Within PET-OMat-S (machine-learned potential), ordered Hf0.75Zr0.25CoNiZn [P-43m] is found to have a bulk modulus of 150 GPa.

the Pd7Ag2 (10-11) surface [P-31m] (10.6 Å film) was studied in r²SCAN, where its density of states N(E) averaged over approximately E_F ± 0.2 eV equals 1.375 states/eV per atom.

Within GGA-PBEsol, the Co2AuCuSn4 (10-10) surface [P-3m1] (3.5 Å film) is found to have a surface formation energy of 1.13 J m⁻².

An indium atom occupying a silicon lattice site in BaSiSe3 [C2/m] (1 in 8) was studied in r²SCAN, where its substitutional energy equals 1.30 eV.